Simulation summary

bis(cyclopentadienyl)magnesium adsorbed on a bare Pt(111) slab (non-dissociative adsorption, θ = 0.94 nm⁻²) was studied in r²SCAN+rVV10 (remark: partly dissociated, with a bond stretched by over 18%), where its largest change in Mg-C bond length on adsorption equals 2.118 Å, its largest change in C-C bond length on adsorption equals 0.090 Å and its largest change in C-H bond length on adsorption equals 0.017 Å.

HCO(ads) on Ir(111) with an initial EtCp coverage of 1.2 per nm² (surface cell area 1.61 nm²) was studied in r²SCAN+rVV10//rev-vdW-DF2 (remark: the same calculation in rev-vdW-DF2 missed its lab check on clean surfaces; the clean surface's cell may differ in width), where its change in adsorption energy from the clean surface (positive if weaker) equals 0.08 eV.

vacancy-compensated In-doped Pca2₁ ZrO2, In on 6.25% of cation sites and vacancies on 1.56% of O sites (Zr30In2O63 SQS supercell, one configuration, matched to the polar phase's (111) plane at 0% biaxial strain, own lowest-energy orientation) was studied in GGA-PBEsol (remark: not checked against measurements), where its energy relative to the polar Pca21 film equals 0.0 meV per formula unit.

Within RPBE//rev-vdW-DF2, the reaction MoCl5(g) + 11/2 SiHCl3(g) + H2(g) → MoSi2(s) + 7/2 SiCl4(g) + 15/2 HCl(g) (remark: this method missed its lab check, putting depositions too far uphill) is found to have an electronic reaction energy of 1.24 eV, a reaction free energy with each gas at 1 bar (200 °C) of -0.61 eV, a reaction free energy with each gas at 1 bar (300 °C) of -0.97 eV and a reaction free energy with each gas at 1 bar (400 °C) of -1.33 eV.